Pt_5 cluster on a 1T-PtSe2 monolayer, lowest heaped or upright form
functional: r²SCAN+rVV10
closest Pt···Pt contact within the cluster: 2.53 Å
shortest distance to a surface Se atom: 2.32 Å
total Bader charge of the cluster: -0.26 e
total Hirshfeld spin moment of the cluster: 1.8 μB
cluster adhesion energy referenced to the unrelaxed gas-phase cluster in its supported shape (positive means bound): 6.25 eV